Computed values

* trigonal W3MoS4Se4 (space group P3m1), biaxially strained by -1% in the (0001) plane: PET-OMat-S+D3(BJ) (machine-learned potential) energy relative to the unstrained cell 2.913 meV/atom, mean in-plane stress, positive in tension -2.528 GPa
* rhombohedral GaAl4Sb5 (space group R3m), biaxially strained by +1.5% in the (0001) plane: GGA-PBE energy relative to the unstrained cell 4.435 meV/atom, mean in-plane stress, positive in tension 1.548 GPa
* tetragonal MgAlCH (space group P4/mmm), under uniaxial strain of -0.75% in the [110] direction: GGA-PBEsol (remark: without LO-TO splitting) highest zone-center phonon frequency 930 cm-1
* SnGe3Se4 (space group Pm), -1.2% uniaxial strain along [010]: rev-vdW-DF2 volume 24 Å³/atom
* trigonal Pt3Ni4Ge3Si (space group P3m1): MACE-MPA-0 (machine-learned potential) elastic constant C11 196.9 GPa, elastic constant C12 150.2 GPa, elastic constant C13 120.1 GPa, elastic constant C33 116.7 GPa, elastic constant C44 -4.20 GPa
* CdF2, sheet, +0.8% uniaxial strain along the shortest lattice vector: RPBE energy relative to the unstrained cell 0.273 meV/atom, uniaxial stress, positive in tension 0.297 N/m
* cubic In4PAs3 (space group P-43m), under uniaxial strain of +1.6% in the [111] direction: r²SCAN lowest optical phonon at the zone centre (negative if imaginary) 56.65 cm⁻¹
* WSSe, sheet, +3% in-plane uniaxial strain perpendicular to the shortest lattice vector: GLLB-SC calculated band gap 2.1 eV
* Bi4PO4I (space group C2/m): SevenNet-0 (machine-learned potential) volume 20 Å³/atom
* ZrTi3O8 (space group Cmmm), +4.5% shear strain between [100] and [010]: DFT-LDA calculated band gap 2.0 eV
* orthorhombic TiTa (space group Cmmm): r²SCAN (remark: doubtful: it includes the strain energy of another functional's geometry) formation energy 0.1 eV/atom
* L12 Pt3Zn: r²SCAN elastic constant C44 100.2 GPa, Poisson's ratio (Hill average) 0.356, longitudinal speed of sound in a polycrystal 4.284 km/s, transverse speed of sound in a polycrystal 2.028 km/s, elastic Debye temperature 276.8 K
* hexagonal Mn4InAlC2 (space group P-6m2), at the lattice parameters of Ti4InAlC2: GGA-PBEsol net magnetic moment 1.2 μB/atom
* monoclinic Zn2GaSc3O8 (space group Cm): GGA-PBEsol mean electron effective mass 0.38 m_e
* trigonal Mo2SSeTe2 (space group P3m1): vdW-DF (remark: doubtful: it includes the strain energy of another functional's geometry) formation energy -0.4 eV/atom
* Ti2SSe3 (space group P3m1): rev-vdW-DF2 formation energy -1.1 eV/atom